We ran ωB97X-D3(BJ) on the gas-phase ligand exchange Hf(N(CH3)2)3Cp + Al(CH3)3 → Hf(N(CH3)2)2(CH3)Cp + Al(N(CH3)2)(CH3)2 and found that its Hf-C distance (new bond in the first product) is 2.26 Å, its Hf-C Mayer bond order (new bond in the first product) is 1.06, its Hirshfeld charge on the Hf in the first product is 0.61 e, its Al-N distance (new bond in the second product) is 1.78 Å, its Al-N Mayer bond order (new bond in the second product) is 1.14 and its Hirshfeld charge on the Al in the second product is 0.57 e.
We ran ωB97X-D3(BJ) on the gas-phase reaction HfCp2Cl2 + cyclo[OSiH2OSiH2] → Hf(OSiH2OSiH2(cyclo[CHCHCHCHCH]))CpCl2 (second reactant: a molecular model of a siloxane ring of two Si; surface modeled: silica) and found that its Hf-C distance (broken bond, in the product) is 4.04 Å, its Hf-C Mayer bond order (broken bond, in the product) is 0.00, its Hf-O distance (new bond in the product) is 1.93 Å, its Hf-O Mayer bond order (new bond in the product) is 1.02, its Si-C distance (new bond in the product) is 1.89 Å and its Si-C Mayer bond order (new bond in the product) is 0.94.